Relaxed structures from a DFT study of S on O's site near the interface of amorphous SiO2 on monolayer MoS2

They can include metastable forms and reference structures, such as a clean host or a free molecule. Learned potentials proposed many of the starting structures, and made any amorphous part.

A periodic cell (H8Mo16O85S33Si41), relaxed in HSE06+D3(BJ):
183
Lattice="12.6898 0 0 0 10.9897 0 0 0 22.2049" pbc="T T T"
S 0.88 0.053 1.468
S 4.046 0.052 1.469
S 7.217 0.054 1.471
S 10.391 0.05 1.465
S 2.463 2.805 1.468
S 5.636 2.803 1.473
S 8.807 2.798 1.469
S 11.982 2.801 1.463
S 4.048 5.549 1.48
S 7.213 5.54 1.485
S 10.396 5.543 1.47
S 0.883 5.551 1.471
S 2.481 8.289 1.491
S 5.631 8.293 1.48
S 8.804 8.304 1.475
S 11.977 8.288 1.482
Mo 0.879 1.885 3.003
Mo 4.048 1.887 3.003
Mo 7.223 1.885 3.009
Mo 10.395 1.883 3.003
Mo 2.463 4.631 3.013
Mo 5.631 4.628 3.018
Mo 8.812 4.626 3.008
Mo 11.982 4.635 3.002
Mo 0.884 7.377 3.013
Mo 4.05 7.374 3.024
Mo 7.227 7.379 3.01
Mo 10.386 7.374 3.006
Mo 2.463 10.129 3.012
Mo 5.632 10.133 3.011
Mo 8.804 10.125 3.007
Mo 11.981 10.13 3.003
S 10.388 0.047 4.529
S 0.873 0.057 4.546
S 4.044 0.067 4.54
S 7.221 0.056 4.547
S 2.461 2.796 4.545
S 5.634 2.794 4.549
S 8.814 2.796 4.546
S 11.984 2.808 4.525
S 0.872 5.546 4.549
S 7.227 5.544 4.547
S 10.394 5.544 4.54
S 5.643 8.295 4.543
S 8.806 8.293 4.544
S 11.976 8.294 4.54
S 4.046 5.54 4.558
S 2.461 8.299 4.555
H 4.786 8.901 6.715
O 11.091 1.433 7.075
H 11.797 6.734 7.261
O 4.495 9.59 7.317
H 10.751 0.607 7.421
O 10.949 3.999 7.689
H 10.112 8.288 7.665
O 9.568 9.09 7.681
O 11.004 6.669 7.797
O 0.601 2.744 7.912
Si 11.66 2.591 8.033
O 7.07 9.812 7.96
Si 5.544 10.085 8.434
O 5.227 0.649 8.736
Si 10.804 5.293 8.655
Si 8.312 9.072 8.691
O 3.061 2.153 8.888
Si 1.501 2.331 9.206
O 7.934 7.57 9.155
O 9.309 5.349 9.254
O 5.471 3.118 9.52
Si 4.511 1.831 9.551
O 11.356 2.238 9.603
O 6.598 5.376 9.552
O 0.872 0.908 9.741
O 11.969 5.165 9.766
Si 8 6.122 9.831
O 5.4 9.258 9.811
O 8.646 9.898 10.033
Si 12.092 1.054 10.435
O 1.249 3.453 10.365
Si 5.52 4.49 10.364
O 4.042 5.117 10.356
O 11.119 10.754 10.385
O 1.637 6.035 10.476
Si 0.546 4.868 10.713
O 3.656 7.62 10.826
Si 9.607 10.726 10.987
O 9.056 1.267 11.101
O 4.336 1.533 11.13
Si 3.102 6.162 11.131
Si 4.489 8.943 11.082
O 3.416 10.123 11.333
O 8.095 6.095 11.447
O 12.387 1.425 11.982
O 5.86 4.355 11.953
O 10.53 5.973 12.015
Si 3.682 0.493 12.166
O 9.102 3.674 12.197
O 0.143 4.976 12.293
O 6.953 2.132 12.446
Si 8.572 2.155 12.365
Si 9.117 5.293 12.394
O 5.472 8.804 12.366
O 0.719 10.042 12.544
O 9.591 10.079 12.475
O 2.3 1.126 12.694
O 3.04 5.911 12.739
O 12.487 7.596 12.776
Si 0.775 0.64 12.894
Si 11.857 6.118 12.914
Si 6.06 3.286 13.141
O 4.704 0.095 13.359
Si 0.645 8.749 13.506
Si 5.723 9.844 13.585
O 7.237 10.369 13.625
O 9.062 1.332 13.69
O 4.665 2.793 13.804
O 2.138 8.166 13.782
Si 8.808 10.71 13.754
O 8.86 5.595 13.949
Si 2.717 6.689 14.119
O 0.349 0.868 14.423
O 6.916 3.847 14.408
O 11.405 5.964 14.46
O -0.001 9.283 14.905
O 1.596 5.945 15.04
O 4.095 6.81 14.97
O 5.42 9.099 14.972
Si 9.912 6.031 15.091
O 9.393 10.079 15.099
Si 4.11 2.824 15.331
O 2.854 3.8 15.391
O 9.372 7.477 15.552
Si 0.262 10.735 15.584
O 3.654 1.367 15.841
Si 4.768 7.948 15.888
Si 6.833 3.617 16.01
Si 1.832 4.783 16.145
Si 9.202 8.934 16.207
O 5.267 3.374 16.33
O 9.946 4.994 16.323
O 1.672 10.709 16.358
O 7.694 2.312 16.475
O 11.807 0.235 16.57
O 0.539 3.914 16.632
O 3.649 8.633 16.836
O 7.419 4.866 16.868
O 5.916 7.38 16.899
O 7.777 9.173 16.945
Si 2.691 0.783 16.996
O 10.351 9.05 17.298
O 2.49 5.4 17.499
Si 8.906 4.878 17.553
O 1.905 1.972 17.744
O 9.667 1.051 17.755
Si 8.438 2.071 17.91
Si 6.698 8.418 17.89
Si 11.236 0.778 17.966
Si 0.663 2.988 17.982
O 3.572 0.002 18.094
S 0.198 7.987 18.12
Si 3.924 9.425 18.225
O 12.029 2.142 18.348
O 9.051 3.501 18.379
O 9.224 6.106 18.519
O 5.534 9.377 18.509
Si 11.13 9.024 18.697
H 6.865 0.79 18.891
O 7.39 1.578 19.034
Si 2.314 5.063 19.092
O 11.404 10.587 19.087
O 1.092 3.979 19.191
O 7.487 7.843 19.169
H 4.085 3.718 19.36
O 3.001 8.754 19.362
Si 8.905 7.21 19.649
O 3.686 4.503 19.731
Si 1.624 7.966 19.708
O 10.143 8.269 19.748
O 1.975 6.4 19.924
O 1.031 8.681 21.021
O 8.776 6.576 21.116
H 7.985 6.101 21.377
H 0.297 8.293 21.507

A periodic cell (H8Mo16O86S32Si41), relaxed in r2SCAN+rVV10:
183
Lattice="12.6898 0 0 0 10.9897 0 0 0 22.2049" pbc="T T T"
S 2.529 2.703 1.504
S 5.703 2.7 1.506
S 8.875 2.694 1.503
S 12.05 2.699 1.499
S 4.115 5.447 1.515
S 7.282 5.439 1.515
S 10.462 5.443 1.503
S 0.951 5.451 1.506
S 2.546 8.187 1.525
S 5.699 8.191 1.514
S 8.873 8.202 1.511
S 12.043 8.188 1.525
S 0.946 10.941 1.508
S 4.113 10.939 1.504
S 7.285 10.94 1.506
S 10.46 10.937 1.502
Mo 0.947 1.784 3.061
Mo 4.116 1.785 3.057
Mo 7.29 1.782 3.062
Mo 10.462 1.781 3.058
Mo 2.531 4.529 3.069
Mo 5.699 4.526 3.07
Mo 8.879 4.523 3.06
Mo 12.049 4.534 3.055
Mo 0.952 7.275 3.071
Mo 4.117 7.272 3.079
Mo 7.295 7.276 3.063
Mo 10.452 7.272 3.063
Mo 2.53 10.026 3.068
Mo 5.7 10.03 3.065
Mo 8.871 10.023 3.063
Mo 12.047 10.03 3.064
S 2.531 2.695 4.621
S 5.702 2.693 4.622
S 8.88 2.694 4.62
S 12.05 2.708 4.6
S 0.94 5.443 4.625
S 4.116 5.438 4.631
S 7.294 5.441 4.62
S 10.46 5.441 4.613
S 2.531 8.196 4.633
S 5.712 8.191 4.616
S 8.872 8.191 4.624
S 12.043 8.191 4.621
S 0.941 10.946 4.625
S 7.287 10.944 4.623
S 10.453 10.935 4.606
S 4.113 10.954 4.614
H 4.887 8.743 6.849
O 11.083 1.382 7.131
H 11.771 6.711 7.214
O 4.607 9.505 7.367
H 10.771 0.548 7.497
O 10.952 3.973 7.674
H 10.213 8.36 7.715
O 10.994 6.654 7.781
O 9.683 9.173 7.771
O 0.602 2.732 7.924
O 7.18 9.879 8.023
Si 11.659 2.57 8.054
Si 5.633 10.092 8.465
Si 10.805 5.272 8.638
O 5.239 0.653 8.685
Si 8.399 9.091 8.751
O 3.07 2.153 8.869
O 7.99 7.565 9.099
Si 1.517 2.341 9.217
O 9.308 5.311 9.238
O 5.486 3.13 9.442
Si 4.533 1.835 9.509
O 6.588 5.414 9.483
O 11.361 2.252 9.636
O 0.893 0.924 9.781
O 11.968 5.152 9.757
Si 8.008 6.119 9.79
O 5.514 9.32 9.879
O 8.71 9.808 10.165
Si 5.511 4.508 10.279
O 4.022 5.122 10.261
O 1.28 3.477 10.369
O 1.624 6.072 10.447
O 11.165 10.753 10.429
Si 12.109 1.077 10.472
Si 0.552 4.887 10.707
O 3.685 7.642 10.695
Si 3.115 6.194 11.047
O 9.083 1.23 11.147
O 4.385 1.542 11.096
Si 4.51 8.949 11.069
Si 9.67 10.698 11.072
O 3.434 10.135 11.306
O 8.087 6.085 11.409
O 5.846 4.365 11.868
O 12.401 1.484 12.015
O 10.532 5.986 11.997
Si 3.718 0.508 12.138
O 9.11 3.668 12.185
O 0.153 5.001 12.292
O 6.947 2.136 12.414
Si 8.572 2.149 12.382
Si 9.116 5.293 12.364
O 5.42 8.747 12.401
O 0.711 10.087 12.515
O 9.712 10.102 12.585
O 2.336 1.154 12.663
O 3.102 5.968 12.663
O 12.502 7.62 12.753
Si 0.81 0.679 12.893
Si 11.856 6.145 12.908
Si 6.029 3.299 13.062
O 4.742 0.097 13.332
Si 0.667 8.783 13.466
O 7.274 10.342 13.531
Si 5.751 9.833 13.565
O 9.031 1.352 13.739
O 4.623 2.794 13.701
O 2.188 8.238 13.692
Si 8.823 10.718 13.809
O 8.837 5.605 13.915
Si 2.752 6.752 14.037
O 6.849 3.903 14.335
O 0.429 0.888 14.44
O 11.376 6.013 14.454
O 1.567 6.028 14.905
O 4.11 6.852 14.929
O 0.034 9.288 14.887
O 5.507 9.124 14.986
Si 9.87 6.056 15.069
Si 4.027 2.858 15.214
O 2.79 3.864 15.226
O 9.311 10.109 15.206
O 9.284 7.49 15.533
Si 0.243 10.744 15.582
O 3.52 1.411 15.718
Si 6.736 3.676 15.936
Si 4.785 7.981 15.869
Si 1.771 4.839 15.995
O 5.162 3.422 16.235
O 9.888 5.011 16.3
Si 9.209 8.914 16.284
O 7.576 2.361 16.411
O 11.712 0.232 16.482
O 0.476 3.958 16.467
O 1.59 10.722 16.47
O 3.629 8.701 16.746
O 7.331 4.924 16.793
O 5.894 7.409 16.924
Si 2.642 0.858 16.958
O 7.832 9.143 17.134
O 10.5 8.924 17.242
O 2.405 5.463 17.358
Si 8.809 4.93 17.505
O 9.571 1.128 17.608
O 1.864 2.072 17.685
Si 8.331 2.12 17.839
Si 0.58 3.064 17.845
Si 11.131 0.844 17.852
O 3.621 0.109 17.999
Si 6.637 8.417 17.982
Si 3.821 9.496 18.149
O 11.947 2.208 18.19
O 8.923 3.553 18.343
O 9.118 6.186 18.447
O 5.41 9.345 18.558
O 12.635 8.505 18.742
Si 11.125 9.096 18.718
H 6.739 0.833 18.793
O 7.31 1.585 18.971
O 0.932 4.095 19.044
Si 2.072 5.267 18.952
O 11.24 10.699 19.019
O 2.677 8.932 19.136
O 7.369 7.826 19.299
H 3.9 4.106 19.523
O 1.507 6.62 19.596
Si 8.855 7.239 19.647
Si 1.298 8.22 19.622
O 10.075 8.324 19.703
O 3.411 4.892 19.777
O 8.853 6.539 21.095
O 1.068 8.796 21.112
H 8.085 6.037 21.386
H 0.304 8.494 21.618

A periodic cell (H16Mo32O171S65Si82), relaxed in HSE06+D3(BJ):
366
Lattice="12.6898 10.9897 0 -12.6898 10.9897 0 0 0 22.2049" pbc="T T T"
S -0.71 2.773 1.505
S 2.46 2.778 1.512
S -5.472 5.513 1.522
S -2.294 5.519 1.518
S 0.877 5.524 1.519
S 4.044 5.515 1.522
S -7.056 8.264 1.52
S -3.881 8.272 1.522
S -0.722 8.259 1.53
S 5.63 8.263 1.517
S 8.804 8.273 1.507
S -11.81 11.015 1.506
S -8.644 11.013 1.51
S -5.472 11.012 1.514
S -2.297 11.004 1.513
S 0.871 11.011 1.519
S 4.041 11.013 1.512
S 7.214 11.014 1.508
S 10.39 11.011 1.5
S -7.055 13.76 1.514
S -3.882 13.752 1.509
S -0.709 13.757 1.503
S 2.46 13.764 1.508
S 5.636 13.764 1.51
S 8.807 13.759 1.508
S -5.478 16.497 1.52
S -2.296 16.501 1.502
S 0.884 16.509 1.505
S 4.049 16.509 1.517
S -0.71 19.249 1.511
S 2.482 19.25 1.526
S 2.468 8.262 1.552
Mo 0.876 1.855 3.044
Mo -0.711 4.603 3.048
Mo 7.227 7.348 3.042
Mo -10.228 10.098 3.05
Mo 5.63 10.102 3.049
Mo 8.803 10.093 3.041
Mo -8.644 12.847 3.046
Mo -2.296 12.841 3.046
Mo 0.877 12.846 3.047
Mo 4.047 12.849 3.042
Mo 7.221 12.844 3.046
Mo 10.392 12.841 3.042
Mo -3.878 15.585 3.043
Mo -0.709 15.596 3.036
Mo 2.462 15.591 3.05
Mo -2.304 18.334 3.036
Mo 0.883 18.337 3.046
Mo -0.711 21.089 3.037
Mo -3.879 4.595 3.05
Mo 2.459 4.602 3.06
Mo -5.463 7.348 3.052
Mo -2.304 7.347 3.06
Mo 0.868 7.346 3.066
Mo 4.053 7.34 3.063
Mo -7.059 10.103 3.052
Mo -3.889 10.094 3.053
Mo -0.714 10.095 3.057
Mo 2.46 10.107 3.062
Mo -5.468 12.844 3.051
Mo -7.06 15.587 3.057
Mo 5.631 15.589 3.054
Mo 4.049 18.334 3.061
S -0.71 2.773 4.567
S 2.459 2.765 4.588
S -5.465 5.513 4.588
S -2.3 5.509 4.587
S 0.867 5.513 4.598
S 4.048 5.511 4.6
S -7.049 8.263 4.581
S -3.889 8.264 4.593
S -0.719 8.264 4.601
S 2.462 8.268 4.597
S 5.647 8.262 4.577
S 8.808 8.261 4.577
S -11.82 11.014 4.583
S -8.648 11.025 4.581
S -5.473 11.016 4.591
S -2.307 11.008 4.577
S 0.871 11.022 4.595
S 4.047 11.032 4.582
S 7.221 11.014 4.583
S 10.387 11.002 4.564
S -7.057 13.754 4.591
S -3.877 13.758 4.586
S -0.707 13.774 4.563
S 2.462 13.759 4.585
S 5.634 13.756 4.587
S 8.811 13.752 4.586
S -5.461 16.504 4.583
S -2.297 16.506 4.572
S 0.871 16.507 4.584
S 4.046 16.5 4.594
S -0.715 19.253 4.572
S 2.459 19.257 4.592
H -7.843 8.84 6.748
H 4.853 8.868 6.734
O -1.575 12.424 7.089
O 11.037 12.408 7.108
H -0.908 6.724 7.229
O -8.152 9.53 7.34
O 4.564 9.588 7.3
H -0.85 17.743 7.268
H -1.934 11.612 7.449
H 10.776 11.553 7.454
O -1.756 3.984 7.685
H -2.549 8.311 7.687
O -3.083 9.12 7.72
O 9.617 9.104 7.71
O -1.715 15.005 7.68
H -2.527 19.293 7.691
O -1.696 6.661 7.773
O -1.648 17.675 7.796
O 0.582 2.725 7.898
O 0.62 13.754 7.915
Si -1.049 2.579 8.042
O -5.582 9.839 7.983
O 7.132 9.851 7.976
Si -1.01 13.597 8.034
Si -7.117 10.083 8.443
Si 5.595 10.114 8.419
Si -1.895 5.289 8.636
Si -1.858 16.297 8.649
Si -4.347 9.091 8.72
Si 8.353 9.078 8.71
O -7.474 11.637 8.697
O 5.25 11.668 8.688
O -9.635 13.146 8.854
O 3.075 13.157 8.883
O 7.945 7.572 9.137
Si 1.499 2.334 9.187
O -3.388 5.349 9.239
O -4.736 7.585 9.157
Si 1.519 13.343 9.21
O -3.356 16.35 9.236
O -6.098 5.405 9.536
Si -8.182 12.821 9.512
Si 4.533 12.832 9.527
O -7.22 14.107 9.463
O 5.485 14.125 9.501
O -6.068 16.358 9.506
O -1.327 2.243 9.621
O -1.322 13.252 9.604
O 0.883 0.915 9.746
O -0.727 5.169 9.744
O 0.886 11.922 9.744
Si -4.687 6.132 9.822
O -7.243 9.293 9.842
O 5.441 9.308 9.804
O -0.702 16.167 9.768
Si -4.674 17.11 9.807
O -4.019 9.894 10.078
O 8.69 9.859 10.078
O 1.256 3.468 10.336
O 4.053 5.134 10.274
Si -7.165 15.481 10.301
Si 5.522 15.496 10.345
O 4.038 16.109 10.34
O 1.638 6.049 10.408
O -1.55 10.772 10.384
O 11.148 10.759 10.415
Si -0.586 12.068 10.434
O 1.27 14.465 10.37
Si -0.579 1.067 10.453
O 1.646 17.051 10.495
Si 0.552 4.884 10.677
O 3.661 7.638 10.708
Si 0.561 15.876 10.724
O 3.699 18.616 10.807
Si 3.112 6.183 11.041
Si 4.488 8.95 11.033
Si -3.049 10.733 11.016
Si 9.639 10.715 11.02
Si -8.171 8.951 11.095
O 9.065 12.238 11.112
O -3.606 12.26 11.131
O -8.35 12.529 11.093
O 4.371 12.509 11.102
Si 3.123 17.169 11.127
O -9.252 10.124 11.345
O 3.411 10.124 11.294
O -4.592 6.089 11.438
O -4.587 17.067 11.424
O -6.842 15.339 11.89
O 5.862 15.358 11.932
O -0.271 1.454 11.994
O -2.155 5.964 12.001
O -0.294 12.444 11.981
O -2.149 16.988 12.01
Si 3.693 11.478 12.132
O -3.583 3.667 12.183
Si -8.978 11.496 12.155
O -3.551 14.671 12.218
O 0.166 5.006 12.26
O 5.442 8.773 12.332
O 0.146 15.979 12.303
Si -3.568 5.285 12.381
O -7.198 8.804 12.387
O 6.948 13.129 12.421
Si 8.568 13.141 12.36
Si -4.088 13.153 12.393
Si -3.557 16.294 12.386
O -3.03 10.095 12.508
O 0.708 10.063 12.524
O 9.639 10.088 12.518
O -5.707 13.145 12.461
O 0.733 21.053 12.531
O 3.064 5.947 12.651
O -10.356 12.122 12.704
O 2.315 12.126 12.651
O 3.082 16.924 12.737
O -0.228 7.617 12.77
O -0.169 18.598 12.762
Si -0.828 6.124 12.897
Si -11.885 11.646 12.9
Si 0.793 11.649 12.875
Si -0.825 17.133 12.916
Si -6.632 14.303 13.102
Si 6.054 14.282 13.114
O -7.927 11.115 13.329
O 4.7 11.061 13.333
Si 0.638 8.768 13.483
Si 5.726 9.82 13.536
O 7.234 10.36 13.537
Si 0.681 19.754 13.485
Si -6.921 9.868 13.579
O -5.4 10.369 13.611
O 2.134 8.181 13.727
O -3.601 12.33 13.72
O 9.037 12.328 13.699
O 2.186 19.195 13.742
Si -3.833 10.713 13.784
Si 8.791 10.715 13.759
O -8.022 13.789 13.758
O 4.654 13.784 13.764
O -3.826 5.584 13.936
O -3.828 16.617 13.934
Si 2.712 6.698 14.038
Si 2.766 17.725 14.107
O 0.376 0.869 14.432
O -1.28 5.944 14.442
O 0.398 11.879 14.412
O 6.9 14.841 14.387
O -5.813 14.927 14.362
O -1.295 17.008 14.462
O 1.565 5.933 14.911
O 4.074 6.805 14.913
O 5.471 9.061 14.924
O 0.013 9.303 14.893
O 0.04 20.266 14.893
O -7.225 9.16 14.985
O 1.629 17.008 15.032
O 4.146 17.851 14.954
Si -2.773 6.021 15.075
O -3.262 10.078 15.135
O 9.297 10.101 15.143
Si -2.793 17.059 15.086
O 2.804 3.783 15.286
Si -8.599 13.837 15.276
Si 4.086 13.831 15.285
O 2.872 14.857 15.343
O -3.303 7.473 15.524
Si 0.245 10.762 15.569
O -3.369 18.49 15.557
Si 0.291 21.713 15.583
Si 4.75 7.943 15.83
O -9.015 12.379 15.816
O 3.561 12.39 15.771
Si -7.867 7.99 15.884
Si 1.782 4.773 16.024
Si 6.816 14.602 15.987
Si -5.91 14.697 15.962
Si 1.852 15.826 16.117
Si -3.371 8.911 16.238
Si 9.123 8.942 16.24
O -2.754 4.994 16.315
O 5.251 14.336 16.299
O -7.48 14.463 16.274
O -2.764 16.018 16.317
O -10.989 10.71 16.358
O 1.611 10.727 16.418
O -5.076 13.374 16.422
O 0.502 3.891 16.527
O -0.931 11.272 16.505
O 7.679 13.3 16.451
O 11.816 11.175 16.562
O 0.551 14.957 16.58
O 3.615 8.685 16.71
O -5.291 4.862 16.846
O -8.995 8.653 16.834
O -5.305 15.931 16.825
O -6.702 7.432 16.882
O 5.846 7.36 16.888
O 7.699 9.155 16.995
Si -9.975 11.795 16.974
Si 2.654 11.818 16.975
O -4.753 9.154 17.063
O -2.108 8.937 17.224
O 10.288 9.058 17.316
O 2.415 5.429 17.368
Si -3.805 4.884 17.537
Si -3.826 15.915 17.531
O 2.506 16.416 17.484
O -3.076 12.127 17.62
O 1.906 1.996 17.696
O 9.663 12.052 17.695
O 1.886 13.012 17.735
Si -4.321 13.109 17.843
Si 0.643 2.994 17.897
Si -5.935 8.438 17.918
Si 6.601 8.385 17.915
Si -1.519 11.848 17.882
Si 11.224 11.762 17.932
Si 8.432 13.063 17.88
Si 0.636 14.035 17.934
O 3.595 11.037 18.022
Si 3.811 9.438 18.131
O -9.08 11.028 18.073
Si -8.728 9.46 18.214
S 0.154 19.004 18.152
O -0.666 2.138 18.285
O -0.705 13.203 18.261
O -3.655 3.505 18.36
O -3.724 14.533 18.354
O -3.494 6.119 18.499
O 5.392 9.29 18.539
O -7.113 9.416 18.494
O -3.507 17.135 18.507
O -0.008 8.506 18.729
Si -1.513 9.094 18.714
Si -1.62 20.033 18.713
H -5.873 11.784 18.803
H 6.838 11.795 18.84
Si 2.115 5.234 18.964
O -1.414 10.694 19.025
O -5.344 12.565 18.966
O 7.397 12.554 19.01
O 1.029 4.02 19.087
O 2.71 8.83 19.131
O 11.356 10.608 19.087
O 1.046 15.028 19.15
Si 2.295 16.085 19.074
O -5.23 7.822 19.23
O 7.397 7.817 19.197
O -9.681 8.799 19.335
H 4.001 14.67 19.399
H 4.011 4.174 19.494
O 1.501 6.565 19.603
Si -3.773 7.224 19.643
Si 1.306 8.165 19.619
O -2.561 8.308 19.677
O 3.639 15.487 19.739
Si -3.847 18.214 19.656
Si 1.633 19.002 19.7
O 3.482 4.922 19.767
O -2.622 19.29 19.76
O 1.985 17.433 19.898
O 1.074 19.71 21.032
O -3.832 6.587 21.114
O 0.953 8.727 21.083
O -3.95 17.561 21.117
H -4.608 6.095 21.39
H -4.737 17.083 21.386
H 0.339 19.325 21.517
H 1.62 8.639 21.771
